| crystal | space group | system | method | remark | result |
|---|---|---|---|---|---|
| monoclinic CrV₃P₄ | Pm, No. 6 | (001) biaxial strain, ε = +2% | DFT-r2SCAN | doubtful | energy relative to the unstrained cell 8.252 meV/atom |
| PdTa2O6 | Cmmm | - | DFT-r2SCAN | - | density 8.710 g/cm³; mean distance to the nearest neighbour 1.969 Å; lattice constant a 6.727 Å; lattice constant b 6.835 Å; lattice constant c 9.359 Å |
| orthorhombic ScI₃ | Cmcm, No. 63 | - | r2SCAN+D3(BJ) | - | energy relative to the P63/m structure -19.99 meV/atom |
| cubic As₂Ir₂O₇ | Fd3̄m, No. 227 | - | MACE-MPA-0 (machine-learned potential) | without LO-TO splitting | highest zone-center phonon frequency 656 cm⁻¹ |